DFT results

According to r2SCAN+rVV10//rev-vdW-DF2, the reaction Mo(N(CH3)2)4(g) + 2 CH3CH2I(g) → Mo(s) + HN(CH3)2(g) + 2 CH2CHI(g) + 2 C2H6(g) + 2 CH2NH(g) + NH3(g) (remark: this method missed its lab check, putting depositions too far uphill) has a ΔE_rxn (electronic) of 2.48 eV, a reaction free energy ΔG(T = 200 °C, pi = 1 bar for each gas) of -1.54 eV, a reaction free energy ΔG(T = 300 °C, pi = 1 bar for each gas) of -2.32 eV and a reaction free energy ΔG(T = 400 °C, pi = 1 bar for each gas) of -3.07 eV.

According to r2SCAN meta-GGA, an O atom (of a hydroxyl; neighbours In at 2.14 Å (which has 4 O), In at 2.20 Å (5 O), In at 2.58 Å (6 O); H at 1.002 Å; 1.0 Å from the defect) at an O vacancy holding two H (charge +2; as one H on metal and a hydroxyl; the missing O was bonded to 3 In; nearest metals In at 1.9 Å, In at 2.2 Å, In at 2.7 Å, In at 3.1 Å and In at 3.3 Å) in amorphous In-Zn mixed oxide with a molar In-to-Zn ratio of 5:1 (remark: such values missed their lab check; a learned potential made the glass) has a C_Q(¹⁷O) of -3.74 MHz and an electric-field-gradient (EFG) asymmetry η of 0.54.